NaCeSn2Cl8 (P-1)
functional: r²SCAN+U shifted to the HSE06 gap
n(589 nm) at 35° from the a axis: 1.78
index of refraction at 589 nm along a principal axis tilted 44° from b: 1.81
principal index of refraction at λ = 589 nm with vibration direction 29° from c: 1.83

barium manganese niobium oxide (Ba2MnNbO6) (Pnma, no. 62)
functional: r²SCAN+U
me*: 0.96 m₀

Mg2Ag2Al intermetallic (C2/c, no. 15)
functional: r2SCAN
electronic density of states at the Fermi level N(EF): 0.26 per eV per atom

Sc4Au3Ga intermetallic (R-3m, no. 166)
functional: r2SCAN
imaginary part of the interband dielectric function at 0.5 eV: 72
imaginary part of the interband dielectric function at 0.75 eV: 26
imaginary part of the interband dielectric function at 1 eV: 14
imaginary part of the interband dielectric function at 1.25 eV: 11
imaginary part of the interband dielectric function at 1.5 eV: 10
imaginary part of the interband dielectric function at 2 eV: 11

uranium molybdenum oxide (UMoO5) (C2/c, no. 15)
functional: r²SCAN+U shifted to the HSE06 gap
calculated absorption onset energy minus bandgap: 0.07 eV
direct absorption onset at α = 10 μm⁻¹: 0.85 eV
photovoltaic efficiency limit of a 0.5 μm film from direct optical transitions: 21.3 %

Ti5Si2Te2 (Cmce, no. 64)
functional: r2SCAN
ρλ product along the least favorable axis: 69.7 ×10⁻¹⁶ Ω m²

EuYbH2Br2 (P4mm, no. 99)
functional: r2SCAN
zz component of the Eu electric-field-gradient tensor in its principal axis system: 5.55 ×10²¹ V/m²
Eu quadrupolar asymmetry parameter ηQ: 0.00
Eu quadrupolar coupling constant CQ (absolute value): 121 MHz
highest zero-field quadrupole resonance frequency of the Eu nuclei: 36.3 MHz
zz component of the H electric-field-gradient tensor in its principal axis system: 0.023 ×10²¹ V/m²
H quadrupolar asymmetry parameter ηQ: 0.82

lutetium rhenium boride (Lu2ReB6) (Pbam, no. 55)
functional: r2SCAN
heat of formation: -0.75 eV atom⁻¹

magnesium ruthenium rhodium antimonide (MgRuRhSb) (F-43m, no. 216)
functional: r2SCAN
mean Bader effective charge QB of Mg: 1.62 e
mean Bader effective charge QB of Ru: -0.90 e
mean Bader effective charge QB of Rh: -0.99 e
mean Bader effective charge QB of Sb: 0.27 e

BeB2H6 (Ibam, no. 72)
functional: r²SCAN+rVV10
B quadrupolar coupling constant CQ (absolute value): 0.691 MHz
highest zero-field quadrupole resonance frequency of the B nuclei: 0.399 MHz

La2CuIn (P4/mmm)
functional: r2SCAN
L* (CIELAB colour): 82
CIELAB red-green coordinate a*: -4
CIELAB yellow-blue coordinate b*: 4
CIELAB chroma C*: 6

Sr3Ni2Sn3 intermetallic (C2/m, no. 12)
functional: r2SCAN
optical absorption per unit volume of a small spherical particle in water between 400 and 700 nm: 28 μm²/μm³
optical absorption per unit volume of a small spherical particle in water between 700 and 1350 nm: 7.2 μm²/μm³

CoRhSb2 (P-3m1)
functional: r2SCAN
remark: With all its spins parallel, the crystal lies 6.3 meV per spin above this order in r2SCAN, which is far less than in the model. So its spins don't follow the model, and none of these values can be relied on
mean Co spin magnetic moment including the spin polarization it induces: 0.48 Bohr magnetons

silver magnesium fluoride (Ag5Mg3F12) (P-62m, no. 189)
functional: r2SCAN
remark: metallic, and in good metals electrons carry most of the heat
Pugh ratio (K/G): 3.51
vl: 4.44 km/s
vt: 2.02 km/s
average sound velocity: 2.27 km/s
Debye characteristic temperature: 289 K
κph,min: 0.86 W/mK

lanthanum nickel phosphide (La3Ni4P4) (Immm, no. 71)
functional: r2SCAN
La-5d N(EF) per eV per La atom: 0.50
La-4f N(EF) per eV per La atom: 0.055
Ni-3d N(EF) per eV per Ni atom: 0.50
P-3p N(EF) per eV per P atom: 0.20

alpha-ZrF4
functional: r2SCAN
me*: 2.70 m₀